Pb6Sn6S8Te3Se (Cm) / DFT-PBEsol / alloy formation enthalpy from the P3m1 parent compounds Pb3Sn3S4Se2 and Pb3Sn3S4Te2 3.446 meV per atom